Computed values

* Cu$_2$O(100) bearing 5.6 bridging OH per nm², as a model of copper's native oxide, with the product of MoO$_2$Br$_2$ reacting at O-H* to give O-MoO$_2$Br* and HBr, reaction MoO2Br* + H2 → MoHOBr(OH)*, supercell area of 1.43 nm²: r2SCAN+rVV10 H-O distance at the transition state (a bond that the reaction forms) 1.24 Å, Mo-H distance at the transition state (a bond that the reaction forms) 1.90 Å, H-H distance at the transition state (a bond that the reaction breaks) 1.07 Å, lower bound on the transition state's imaginary frequency 1528 cm-1
* bare Ru(0001), reaction C11H19O2* + H2O → Hthd + OH* at a full inhibitor layer of 2,2,6,6-tetramethyl-3,5-heptanedione (enol) (bound by Hthd → C11H19O2* + ½ H2; 1.9 per nm²), 1.57 nm² cell: r2SCAN+rVV10 (remark: the reference surface relaxed to a lower form) H-O distance at the transition state (a bond that the reaction forms) 0.98 Å, O-H distance at the transition state (a bond that the reaction breaks) 1.89 Å, O-Ru distance at the transition state (a bond that the reaction breaks, shorter of two) 2.08 Å, O-Ru distance at the transition state (a bond that the reaction breaks, longer of two) 3.00 Å, C-Ru distance at the transition state (a bond that the reaction breaks, shortest of 3) 2.19 Å, C-Ru distance at the transition state (a bond that the reaction breaks, longest of 3) 2.42 Å
* amorphous Ta$_2$O$_5$ surface with an OH density of 4.7 nm⁻² and chemisorbed O-MoO$_2$(acac)* formed when MoO$_2$(acac)2 reacts at O-H* and releases Hacac, reaction MoO2(acac)* + H2 → MoHO(OH)(acac)*, supercell area of 1.27 nm²: r2SCAN+rVV10 (remark: one patch of a glass that a learned potential made; the precursor's own reaction is doubtful; the reference surface relaxed to a lower form; the slab has a lower form) H-O distance at the transition state (a bond that the reaction forms) 1.18 Å, Mo-H distance at the transition state (a bond that the reaction forms) 1.96 Å, H-H distance at the transition state (a bond that the reaction breaks) 1.13 Å, lower bound on the transition state's imaginary frequency 1437 cm-1
* TiN(111), with a full layer of O in the places of the next N, and H on one O in three, carrying the product of O-H* + Ru(dmbd)(CO)3 → O-Ru(CO)3(dmbd·H)*, reaction Ru(CO)3(dmbd·H)* + H2 → RuH(CO)3(dmbd·H)* + H* (with that H on an atom that held the fragment), supercell area of 0.93 nm²: r2SCAN+rVV10 H-O distance at the transition state (a bond that the reaction forms) 1.47 Å, Ru-H distance at the transition state (a bond that the reaction forms) 1.80 Å, H-H distance at the transition state (a bond that the reaction breaks) 0.88 Å, lower bound on the transition state's imaginary frequency 515 cm-1
* bare platinum(111), reaction C2H3O2* + H2O → AcOH + OH* at a full inhibitor layer of acetic acid (bound by AcOH → C2H3O2* + ½ H2; 7.2 per nm²), supercell area of 1.67 nm²: r2SCAN+rVV10 H-O distance at the transition state (a bond that the reaction forms) 1.45 Å, O-H distance at the transition state (a bond that the reaction breaks) 1.05 Å, O-Pt distance at the transition state (a bond that the reaction breaks, shorter of two) 2.93 Å, O-Pt distance at the transition state (a bond that the reaction breaks, longer of two) 3.89 Å, lower bound on the transition state's imaginary frequency 47 cm-1, zero-point correction to the transition-state energy (relative to the separated reactants) 0.08 eV
* disordered RuO2 layer on Ru(0001), with 3.8 OH per nm² (a model of ruthenium's native oxide), carrying the product of O-H* + MoO2Br2 → O-MoO2Br* + HBr, reaction MoO2Br* + H2 → MoHOBr(OH)*, supercell area of 1.57 nm²: r2SCAN+rVV10 (remark: one patch of a glass that a learned potential made) H-O distance at the transition state (a bond that the reaction forms) 1.24 Å, Mo-H distance at the transition state (a bond that the reaction forms) 1.92 Å, H-H distance at the transition state (a bond that the reaction breaks) 1.04 Å, lower bound on the transition state's imaginary frequency 1469 cm-1
* amorphous WO3 with 4.1 OH per nm² (a model of tungsten's native oxide), carrying the product of MoO2(acac)2 → MoO2(acac)* + acac*, reaction MoO2(acac)* + H2 → MoHO2* + Hacac, supercell area of 1.46 nm²: r2SCAN+rVV10 (remark: one patch of a glass that a learned potential made; the precursor's own reaction is doubtful) H-O distance at the transition state (a bond that the reaction forms) 1.28 Å, Mo-H distance at the transition state (a bond that the reaction forms) 1.88 Å, H-H distance at the transition state (a bond that the reaction breaks) 0.93 Å, Mo-O distance at the transition state (a bond that the reaction breaks, shorter of two) 2.03 Å, Mo-O distance at the transition state (a bond that the reaction breaks, longer of two) 3.47 Å, lower bound on the transition state's imaginary frequency 612 cm-1
* amorphous SiO$_2$ at 4.1 OH·nm⁻² bearing the O-Co(CO)$_2$* species left when CoCp(CO)2 reacts with O-H* and gives off C5H6, reaction Co(CO)2* + H2 → CoH(CO)2* + H* (with that H on an atom that held the fragment), supercell area of 1.45 nm²: r2SCAN+rVV10 (remark: one patch of a glass that a learned potential made; other bonds change too; the precursor's own reaction is doubtful; the slab has a lower form) H-O distance at the transition state (a bond that the reaction forms) 1.47 Å, Co-H distance at the transition state (a bond that the reaction forms) 1.63 Å, H-H distance at the transition state (a bond that the reaction breaks) 0.90 Å, lower bound on the transition state's imaginary frequency 732 cm-1
* amorphous Si3N4 with 4.3 NH2 and 4.3 NH per nm², carrying the product of N-H* + MoO2(acac)2 → N-MoO2(acac)* + Hacac, reaction MoO2(acac)* + H2 → MoHO(OH)(acac)*, supercell area of 2.33 nm²: r2SCAN+rVV10 (remark: one patch of a glass that a learned potential made; the precursor's own reaction is doubtful; the reference surface relaxed to a lower form; the slab has a lower form) H-O distance at the transition state (a bond that the reaction forms) 1.25 Å, Mo-H distance at the transition state (a bond that the reaction forms) 1.95 Å, H-H distance at the transition state (a bond that the reaction breaks) 1.05 Å, lower bound on the transition state's imaginary frequency 1457 cm-1
* OH-terminated amorphous Al$_2$O$_3$ (7.2 OH nm⁻²), reaction C4H11O3Si* + H2 → Si(nBu)(OH)3 + H* at a full inhibitor layer of butyltrihydroxysilane (bound by Si(nBu)(OH)3 + OH* → SiC4H11O3* + H2O; 3.6 per nm²), supercell area of 1.11 nm²: r2SCAN+rVV10 (remark: one patch of a glass that a learned potential made; the slab has a lower form) H-O distance at the transition state (a bond that the reaction forms) 1.11 Å, H-Al distance at the transition state (a bond that the reaction forms) 1.77 Å, H-H distance at the transition state (a bond that the reaction breaks) 1.10 Å, O-Al distance at the transition state (a bond that the reaction breaks) 2.08 Å, lower bound on the transition state's imaginary frequency 374 cm-1, zero-point correction to the transition-state energy (relative to the separated reactants) 0.13 eV
* OH-terminated amorphous HfO$_2$ (6.7 OH nm⁻²), reaction C4H11O3Si* + H2O → Si(nBu)(OH)3 + OH* at a full inhibitor layer of butyltrihydroxysilane (bound by Si(nBu)(OH)3 + OH* → SiC4H11O3* + H2O; 4.2 per nm²), supercell area of 1.19 nm²: r2SCAN+rVV10 (remark: one patch of a glass that a learned potential made; the reference surface relaxed to a lower form) H-O distance at the transition state (a bond that the reaction forms) 1.09 Å, O-Hf distance at the transition state (a bond that the reaction forms) 2.28 Å, O-H distance at the transition state (a bond that the reaction breaks) 1.36 Å, O-Hf distance at the transition state (a bond that the reaction breaks, shorter of two) 2.21 Å, O-Hf distance at the transition state (a bond that the reaction breaks, longer of two) 2.52 Å, lower bound on the transition state's imaginary frequency 164 cm-1
* amorphous Si$_2$N$_2$O surface terminated with 1.7 NH$_2$, 3.4 OH and 3.4 NH groups per nm², reaction N-H* + Hf(MeCp)2Me(OMe) → N-Hf(MeCp)2Me* + MeOH (Hf(MeCp)2Me(OMe) = methoxo(methyl)bis(methylcyclopentadienyl)hafnium), supercell area of 1.18 nm²: r2SCAN+rVV10 (remark: one patch of a glass that a learned potential made; the slab has a lower form) H-O distance at the transition state (a bond that the reaction forms) 1.17 Å, Hf-N distance at the transition state (a bond that the reaction forms) 2.35 Å, N-H distance at the transition state (a bond that the reaction breaks) 1.30 Å, lower bound on the transition state's imaginary frequency 586 cm-1
* Si0.5Ge0.5(100), with OH on each dimer's Si and H on its Ge, on alternate sides of the row, reaction Ge-H* + RuO4 → Ge-(RuO4·H)*, 1.22 nm² cell: r2SCAN+rVV10 (remark: its electronic state is in doubt; one random arrangement of the alloy) H-O distance at the transition state (a bond that the reaction forms) 1.72 Å, O-Ge distance at the transition state (a bond that the reaction forms) 2.79 Å, Ge-H distance at the transition state (a bond that the reaction breaks) 1.58 Å, lower bound on the transition state's imaginary frequency 129 cm-1, zero-point correction to the transition-state energy (relative to the separated reactants) -0.02 eV